Calculated properties

In3GaAs4 [P-4m2], neutral indium-on-gallium antisite (In(Ga)), 32-atom cell by DFT-r2SCAN -> average outward relaxation of the first-neighbor shell around the defect 0.133 Å, maximum host-atom displacement Δr_max 0.134 Å
NbMnPt14 [P4/mmm], neutral Pt vacancy (site 5 of 5), 32-atom cell by DFT-r2SCAN -> average outward relaxation of the first-neighbor shell around the defect -0.060 Å, maximum host-atom displacement Δr_max 0.085 Å
Sr3MgY3S8 [R-3m], neutral yttrium monovacancy (V(Y)), 30-atom cell by DFT-r2SCAN -> average outward relaxation of the first-neighbor shell around the defect 0.114 Å, maximum host-atom displacement Δr_max 0.187 Å
LiSeAsS [Pm], neutral lithium-on-sulfur antisite (Li(S)), 48-atom cell by DFT-r2SCAN (remark: doubtful: a label or description may not fit the structure that was computed) -> average outward relaxation of the first-neighbor shell around the defect -0.275 Å
In2Ga6P7As [Cm], neutral Ga-on-P antisite (site 2 of 5), 32-atom cell by DFT-r2SCAN -> average outward relaxation of the first-neighbor shell around the defect 0.073 Å, maximum host-atom displacement Δr_max 0.094 Å
Ta2Ru3Si2 [R3m], neutral silicon monovacancy (V(Si)) (11-fold site), 28-atom cell by DFT-r2SCAN -> average outward relaxation of the first-neighbor shell around the defect 0.005 Å, maximum host-atom displacement Δr_max 0.108 Å
YTlGeBr6 [P312], neutral bromine monovacancy (V(Br)), 27-atom cell by DFT-HSE06 -> average outward relaxation of the first-neighbor shell around the defect -0.182 Å, maximum host-atom displacement Δr_max 0.572 Å
Mo3SnS5Se3 [P3m1], neutral sulfur monovacancy (V(S)) (site 4 of 5), 36-atom cell by r2SCAN+D3(BJ) (remark: doubtful: the cells may differ in a second way, such as a distortion that only some of them made, so their differences needn't come from the stated change) -> average outward relaxation of the first-neighbor shell around the defect -0.053 Å, maximum host-atom displacement Δr_max 1.830 Å
RaCoO6At [P312], neutral oxygen monovacancy (V(O)), 27-atom cell by DFT-r2SCAN -> average outward relaxation of the first-neighbor shell around the defect 0.035 Å, maximum host-atom displacement Δr_max 0.268 Å
TiTa2Nb5 [I4/mmm], neutral titanium-on-niobium antisite (Ti(Nb)) (next to 8 Nb), 32-atom cell by DFT-r2SCAN -> average outward relaxation of the first-neighbor shell around the defect 0.016 Å, maximum host-atom displacement Δr_max 0.041 Å
Ta8Pt [I4/mmm], neutral platinum-on-tantalum antisite (Pt(Ta)) (8-fold site), 27-atom cell by DFT-r2SCAN -> average outward relaxation of the first-neighbor shell around the defect 0.018 Å, maximum host-atom displacement Δr_max 0.100 Å
RbCrCl3 [C2/c], neutral chlorine monovacancy (V(Cl)) (site 3 of 3), 40-atom cell by DFT-r2SCAN (remark: not the ground state) -> average outward relaxation of the first-neighbor shell around the defect 0.363 Å, maximum host-atom displacement Δr_max 0.555 Å